DFT results

With r²SCAN on HSE06 geometries, we obtain for a pair made of a substitutional vanadium impurity at the Si site and a substitutional Ge impurity at the Si site in 4H-SiC (4H polytype, charge 0, spin 1/2, on the hexagonal site of Si and the quasi-cubic site of Si, about Cs symmetry, nucleus: C with 2 Si at 1.86 Å, 1 Ge at 1.96 Å and 1 V at 1.98 Å, 1.98 Å from the atom with the most spin) (remark: in a test radical the isotropic part was over 25% off the all-electron value) an isotropic ¹³C hyperfine coupling constant of -18.0 MHz and a ¹³C anisotropic hyperfine parameter b (A∥ = a + 2b) of -1.26 MHz.

Calculations on a pair made of a substitutional Sn impurity and a substitutional Al impurity (Sn(C)–Al(C)) in C in Fd-3m (charge 0, spin 1/2, about Cs symmetry, nucleus: C with 2 C at 1.45 Å, 1 Al at 1.76 Å and 1 Sn at 2.13 Å, with the most spin) with DD-PBE0 on HSE06 geometries yield an isotropic ¹³C hyperfine coupling constant of 121 MHz, a ¹³C anisotropic hyperfine parameter b (A∥ = a + 2b) of 44.4 MHz and an integrated spin magnetization in the atom's Voronoi volume of 0.378 electrons.